Computed values

Within revTPSS, In₂AlSb₃ [Cm] is found to have a calculated electronic band gap of 0.47 eV.
Within r2SCAN meta-GGA, LuAgV₄O₁₂ [P1̄] is found to have a calculated lowest direct bandgap of 1.622 eV.
anatase-type SnO₂ was studied in MACE-MPA-0 (machine-learned potential), where its structural energy difference relative to the Fddd form equals -315.9 meV atom⁻¹.
Zn₃HgSe₄ [Pm] (ε_biax = -0.5% in the (010) plane) was studied in DFT (PBEsol), where its longest center-to-vertex distance in the Se coordination polyhedron equals 2.622 Å and its εzz (z normal to the (010) plane) equals 0.484 %.
Within PET-OMat-S+D3(BJ) (machine-learned potential), ScInN₂ [P4/mmm] is found to have a heat of formation of -0.94 eV atom⁻¹.
Within DFT-LDA, a sheet of Ga4TeSeS2 is found to have a calculated electronic band gap of 1.47 eV.
FeN [Fm3̄m] was studied in HSE06 hybrid DFT (remark: not the ground state), where its calculated electronic band gap equals 0.00 eV.
Within PBE+D3(BJ), Pt2Mo2Se5Te3 [P3m1] is found to have a mass density of 8.768 g/cm³, a ⟨dNN⟩ of 2.592 Å, a lattice constant a of 3.412 Å, a c of 25.55 Å and an average of the 6 shortest interatomic distances from the Pt site of 2.640 Å.